Simulation summary

* a-SiO2 slab with 4.1 surface OH per nm², tetrakis(tert-butoxo)hafnium adsorbed on a full inhibitor layer of bis(dimethylamino)dimethylsilane (bound by SiMe2(NMe2)2 + H* → SiC4H12N* + C2H7N; 2.1 per nm²), 1.45 nm² periodic slab model: transition-state theory on r2SCAN+rVV10 (remark: not checked against measurements; crowded by its periodic images; one patch of a glass that a learned potential made; the slab has a lower form; with estimated vibrations) Arrhenius Ea for molecular desorption at 250 °C 0.84 eV, log10 of the attempt frequency for molecular desorption in s⁻¹ at 250 °C 20.8, log10[k_des,mol (s⁻¹)] at 150 °C 10.8, log10[k_des,mol (s⁻¹)] at 250 °C 12.8